Computed values

ZrTiV4Ge4 (space group P4/m, no. 83)
functional: MS-PBEl
density of states within about 0.4 eV of the Fermi level: 0.545 states/eV per atom

Sr3Ti2AlO9 (space group P-3m1, no. 164)
functional: r2SCAN meta-GGA
density of states within about 0.4 eV of the Fermi level: 0.371 states/eV per atom

ZrCu5 (space group P6/mmm), Ta substituting for Zr, 1 in 6
functional: optB88-vdW
density of states within about 0.4 eV of the Fermi level: 0.698 states/eV per atom

A15 Mo3Sn (space group Pm-3n), Na substituting for Sn, 1 in 8
functional: DFT (PBEsol)
density of states within about 0.4 eV of the Fermi level: 0.558 states/eV per atom

Ca2IrNi4Sb3 (space group C222, no. 21), Cu(Ni) defect (site 3 of 3), 1 in every 12 substituted
functional: DFT (PBEsol)
density of states within about 0.4 eV of the Fermi level: 0.784 states/eV per atom

Sr2FeNiO6 (space group Fm-3m, no. 225)
functional: vdW-DF
density of states within about 0.4 eV of the Fermi level: 0.588 states/eV per atom
largest spin moment on one atom: 2.602 μB

D0a NbPt3
functional: HSE06 hybrid DFT
density of states within about 0.4 eV of the Fermi level: 0.417 states/eV per atom

Hf3Ir5B2 (space group P4/mbm, no. 127), Fe(Ir) defect (4-fold site), 1 in every 20 substituted
functional: r2SCAN+rVV10
density of states within about 0.4 eV of the Fermi level: 0.277 states/eV per atom

Ti2TaNbC4 (space group I4/mmm)
functional: r2SCAN meta-GGA
density of states within about 0.4 eV of the Fermi level: 0.283 states/eV per atom

AgCu4F8 (space group C2/m, no. 12), neutral V(Cu) defect (site 1 of 2), 26 atoms per supercell
functional: DFT (PBEsol)
density of states within about 0.4 eV of the Fermi level: 0.468 states/eV per atom
spin polarisation near the Fermi level: -83.56 %
net spin moment of the cell: 5 μB
largest spin moment on one atom: 0.661 μB

YPtCuGa2 (space group P4/nmm), Au substituting for Pt, 1 in 6
functional: vdW-DF2
density of states within about 0.4 eV of the Fermi level: 0.500 states/eV per atom

CaRh2GaGe (space group I4mm, no. 107), Si(Ga) defect, 1 in every 5 substituted
functional: N12
density of states within about 0.4 eV of the Fermi level: 0.402 states/eV per atom

Mg2RhSi (space group P63/mmc, no. 194), neutral V(Mg) defect, 32 atoms per supercell
functional: HSEsol
remark: doubtful
density of states within about 0.4 eV of the Fermi level: 0.277 states/eV per atom

WTi2IrO8 (space group Cmm2, no. 35), F(O) defect (site 2 of 4), with 6.25% fluorine
functional: r2SCAN meta-GGA
density of states within about 0.4 eV of the Fermi level: 0.328 states/eV per atom

HfAuAl (space group P31m, no. 157)
functional: DFT (PBEsol)
density of states within about 0.4 eV of the Fermi level: 0.484 states/eV per atom

NbMoAg2Al4 (space group Pmm2), Cu substituting for Ag (next to 2 Ag, 6 Al, 2 Mo and 2 Nb), 1 in 8
functional: HSE06 hybrid DFT
density of states within about 0.4 eV of the Fermi level: 0.490 states/eV per atom

Ir3PtGe4 (space group Pm)
functional: BLYP
density of states within about 0.4 eV of the Fermi level: 0.364 states/eV per atom

ScMnAsO (space group P4/nmm, no. 129)
functional: DFT (PBEsol)
density of states within about 0.4 eV of the Fermi level: 0.381 states/eV per atom
spin polarisation near the Fermi level: -22.69 %
largest spin moment on one atom: 1.688 μB

Fe4Co7Pt3 (space group P4mm, no. 99), Mo(Fe) defect (site 3 of 4), with 12.5% molybdenum
functional: r2SCAN meta-GGA
density of states within about 0.4 eV of the Fermi level: 0.643 states/eV per atom
spin polarisation near the Fermi level: -37.74 %
net spin moment of the cell: 47.52 μB
largest spin moment on one atom: 2.887 μB

Hf3Cu4Si4 (space group Immm)
functional: DFT-LDA
density of states within about 0.4 eV of the Fermi level: 0.395 states/eV per atom

Zr4AuGa (space group P4/mcc, no. 124)
functional: OFR2
density of states within about 0.4 eV of the Fermi level: 1.189 states/eV per atom

Sc6IrSe2 (space group P-62m, no. 189)
functional: DFT (PBEsol)
density of states within about 0.4 eV of the Fermi level: 1.025 states/eV per atom

CoPtGeSi (space group Pmc21, no. 26), Fe(Co) defect, 1 in every 8 substituted
functional: rev-vdW-DF2
density of states within about 0.4 eV of the Fermi level: 0.320 states/eV per atom

Ta2RuCoSi2 (space group R-3m, no. 166), neutral H(i) defect, 24 atoms per supercell
functional: r2SCAN meta-GGA
density of states within about 0.4 eV of the Fermi level: 0.578 states/eV per atom

Sc5Sb3S (space group P63/mcm), In substituting for Sc (8-fold site), 10% In
functional: MS0
density of states within about 0.4 eV of the Fermi level: 0.639 states/eV per atom

Ba3BiO (space group R-3m), Sb substituting for Bi, 1 in 7
functional: DFT (PBEsol)
density of states within about 0.4 eV of the Fermi level: 0.505 states/eV per atom

Pt3Ni5GeSi3 (space group Pm, no. 6), neutral V(Pt) defect (10-fold site), 24 atoms per supercell
functional: DFT (PBEsol)
density of states within about 0.4 eV of the Fermi level: 0.288 states/eV per atom

A15 niobium-germanium
functional: optB88-vdW
density of states within about 0.4 eV of the Fermi level: 1.148 states/eV per atom

SrCu2O3 (space group Pmmn, no. 59), Br(O) defect (6-fold site), 1 in every 24 substituted
functional: r2SCAN meta-GGA
density of states within about 0.4 eV of the Fermi level: 0.309 states/eV per atom

Hf2TaNb3C6 (space group P-3m1, no. 164)
functional: HSEsol
density of states within about 0.4 eV of the Fermi level: 0.253 states/eV per atom

Nb2VCr (space group C2, no. 5)
functional: DFT-LDA
density of states within about 0.4 eV of the Fermi level: 1.119 states/eV per atom

Co4Pt5Ni4 (space group P-1), Fe substituting for Co, 1 in 8
functional: SOGGA11
density of states within about 0.4 eV of the Fermi level: 1.250 states/eV per atom
spin polarisation near the Fermi level: -48.59 %
net spin moment of the cell: 23.61 μB
largest spin moment on one atom: 2.807 μB